Ag2BaS2(11-20) slab (P-3m1, No. 164), thickness t = 8.6 Å by GGA-PBEsol => surface energy σ 0.5 J m-2
WGe2 (tungsten digermanide) (I4/mmm, No. 139), (001) slab, thickness t = 16.6 Å by LDA (VWN) => DOS near EF (about ±0.2 eV) 0.661 states/eV per atom
rock-salt barium monosulfide(110) slab (Fm-3m, No. 225), thickness t = 4.4 Å by WC => E_vac − E_VBM 4.0 eV; vs expt.: BaS (cubic, Fm-3m): ionisation energy = 4.9 eV (298 K, photoelectric threshold)
C15 TaCo2 (Fd-3m), Pt substituting for Co, 1 in 16 by LDA (remark: doubtful: it includes the strain energy of another functional's geometry) => substitution energy E_sub -0.1 eV
diamond-cubic Ge (Fd-3m), (111) surface, 9.9 Å film, hydrogen-capped by r²SCAN (remark: doubtful: it includes the strain energy of another functional's geometry) => surface energy referenced to the bulk and molecular H2 0.313 J m-2
C3Ge3Pb2Si4 (Cm, No. 8) by GGA-PBEsol => mass density 6.490 g/cm^3, mean nearest-neighbor separation 2.131 angstrom, a-axis length 16.50 angstrom, b-axis lattice constant 3.164 angstrom, lattice constant c 8.572 angstrom, β angle of the conventional unit cell 116.8 deg
Cd3MgO6Zn2 (P3m1, No. 156) by MACE-MPA-0 (machine-learned potential) => incompressibility 101 GPa
AuCuSb2(10-10) slab (P-3m1, No. 164), thickness t = 3.7 Å by r²SCAN (remark: doubtful: it includes the strain energy of another functional's geometry) => surface energy σ 0.3 J m-2
ordered Si0.5Ge0.5 (Cm, No. 8), B_Si (site 4 of 5), substituted fraction x = 1/15 by GGA-PBEsol => a-axis length 6.741 angstrom, b-axis lattice constant 3.895 angstrom, lattice constant c 15.99 angstrom, mean distance between the dopant and its 4 nearest neighbours 2.089 angstrom, relative change in volume per atom -3.074 %
Al2GaInN6Sc2 (Cm, No. 8) by PET-OMat-S (machine-learned potential) (remark: doubtful: the cell and its end members may not have kept one structure) => ΔH_mix relative to InGaAl4N6 (Cm) and InGaSc4N6 (Cm) 55.47 meV/atom
NiAs-type MgTe (P63/mmc), (10-10) surface, 18.3 Å film by GGA-PBE => conduction band minimum below the vacuum level 4.5 eV
BaSb2O6 (barium metaantimonate) (P-31m, No. 162), V_Sb⁰, 27-site supercell, all Δμ = 0 relative to the elemental phases by GGA-PBE (remark: doubtful: it includes the strain energy of another functional's geometry) => E_form 11.2 eV